Calculated properties

formula & symmetry & theory & largest spin moment within a sphere [μB] \\
\hline
tetragonal VMn2Ru3 & #123 & DFT-r2SCAN & 3.56 \\